First-principles data

La<sub>3</sub>Pd<sub>4</sub>Si<sub>4</sub> [Immm, orthorhombic], r2SCAN-relaxed structure, a < b < c by r²SCAN + SOC → specific Sharvin conductance, (001) plane 0.286 ×10¹⁵ S/m², specific Sharvin conductance, (100) plane 0.512 ×10¹⁵ S/m², specific Sharvin conductance, (010) plane 0.458 ×10¹⁵ S/m², specific Sharvin conductance, (110) plane 0.484 ×10¹⁵ S/m², specific Sharvin conductance, (101) plane 0.511 ×10¹⁵ S/m², specific Sharvin conductance, (011) plane 0.455 ×10¹⁵ S/m²
OsO<sub>2</sub> [P4<sub>2</sub>/mnm, tetragonal], structure optimized with r2SCAN by DFT (PBEsol) → specific Sharvin conductance, (001) plane 0.477 ×10¹⁵ S/m², specific Sharvin conductance, (100) plane 0.492 ×10¹⁵ S/m², specific Sharvin conductance, (110) plane 0.513 ×10¹⁵ S/m², specific Sharvin conductance, (101) plane 0.487 ×10¹⁵ S/m², specific Sharvin conductance, (111) plane 0.483 ×10¹⁵ S/m²
Heusler CuAuZn<sub>2</sub>, structure optimized with r2SCAN by r²SCAN + SOC (remark: the lattice has imaginary phonons at 295 K in one or more functionals) → specific Sharvin conductance, (001) plane 0.909 ×10¹⁵ S/m², specific Sharvin conductance, (110) plane 0.897 ×10¹⁵ S/m², specific Sharvin conductance, (111) plane 0.930 ×10¹⁵ S/m²
MnP-type IrSi, r2SCAN-relaxed structure, b < a < c by DFT (PBEsol) (remark: the lattice has imaginary phonons at 295 K in one or more functionals) → specific Sharvin conductance, (111) plane 0.586 ×10¹⁵ S/m²
SrPdSi [P213], r2SCAN structure by DFT (PBEsol) → specific Sharvin conductance, (001) plane 0.173 ×10¹⁵ S/m², specific Sharvin conductance, (110) plane 0.184 ×10¹⁵ S/m², specific Sharvin conductance, (111) plane 0.189 ×10¹⁵ S/m²
SrNi<sub>2</sub>Ge<sub>2</sub> [I4/mmm, tetragonal], structure optimized with r2SCAN by r²SCAN + SOC → specific Sharvin conductance, (001) plane 0.509 ×10¹⁵ S/m², specific Sharvin conductance, (100) plane 0.769 ×10¹⁵ S/m², specific Sharvin conductance, (110) plane 0.735 ×10¹⁵ S/m², specific Sharvin conductance, (101) plane 0.768 ×10¹⁵ S/m², specific Sharvin conductance, (111) plane 0.739 ×10¹⁵ S/m²
Hg<sub>3</sub>NbF<sub>6</sub> [P-31m, trigonal], structure optimized with r2SCAN by HSE06 hybrid DFT (remark: without dispersion, so weakly bound layers or chains may lie too far apart) → specific Sharvin conductance, (0001) plane 0.00434 ×10¹⁵ S/m², specific Sharvin conductance, (10-10) plane 0.390 ×10¹⁵ S/m², specific Sharvin conductance, (11-20) plane 0.385 ×10¹⁵ S/m², specific Sharvin conductance, (10-11) plane 0.336 ×10¹⁵ S/m²
Ca3Au [Pnma], r2SCAN structure, axes c < a < b by r²SCAN + SOC → specific Sharvin conductance, (001) plane 0.283 ×10¹⁵ S/m², specific Sharvin conductance, (100) plane 0.262 ×10¹⁵ S/m², specific Sharvin conductance, (010) plane 0.291 ×10¹⁵ S/m², specific Sharvin conductance, (110) plane 0.286 ×10¹⁵ S/m², specific Sharvin conductance, (101) plane 0.266 ×10¹⁵ S/m², specific Sharvin conductance, (011) plane 0.294 ×10¹⁵ S/m²
Sr<sub>3</sub>Al<sub>2</sub>Sn<sub>2</sub> [Immm, orthorhombic], r2SCAN-relaxed structure, a < b < c by r²SCAN + SOC → specific Sharvin conductance, (001) plane 0.0542 ×10¹⁵ S/m², specific Sharvin conductance, (100) plane 0.213 ×10¹⁵ S/m², specific Sharvin conductance, (010) plane 0.178 ×10¹⁵ S/m², specific Sharvin conductance, (110) plane 0.205 ×10¹⁵ S/m², specific Sharvin conductance, (101) plane 0.208 ×10¹⁵ S/m², specific Sharvin conductance, (011) plane 0.174 ×10¹⁵ S/m²
YNi4Si [Cmmm], with the a axis shorter than b by TASK (remark: not checked against measurements) → specific Sharvin conductance, (001) plane 0.676 ×10¹⁵ S/m², specific Sharvin conductance, (100) plane 0.582 ×10¹⁵ S/m², specific Sharvin conductance, (010) plane 0.724 ×10¹⁵ S/m², specific Sharvin conductance, (110) plane 0.610 ×10¹⁵ S/m², specific Sharvin conductance, (101) plane 0.645 ×10¹⁵ S/m², specific Sharvin conductance, (011) plane 0.715 ×10¹⁵ S/m²
CaHgPb [P6<sub>3</sub>/mmc, hexagonal], structure optimized with r2SCAN by r2SCAN meta-GGA → specific Sharvin conductance, (0001) plane 0.256 ×10¹⁵ S/m², specific Sharvin conductance, (10-10) plane 0.342 ×10¹⁵ S/m², specific Sharvin conductance, (11-20) plane 0.350 ×10¹⁵ S/m², specific Sharvin conductance, (10-11) plane 0.359 ×10¹⁵ S/m²
Hf<sub>2</sub>Cd [I4/mmm, tetragonal], structure optimized with r2SCAN by r²SCAN + SOC → specific Sharvin conductance, (001) plane 0.340 ×10¹⁵ S/m², specific Sharvin conductance, (100) plane 0.418 ×10¹⁵ S/m², specific Sharvin conductance, (110) plane 0.468 ×10¹⁵ S/m², specific Sharvin conductance, (101) plane 0.419 ×10¹⁵ S/m², specific Sharvin conductance, (111) plane 0.468 ×10¹⁵ S/m²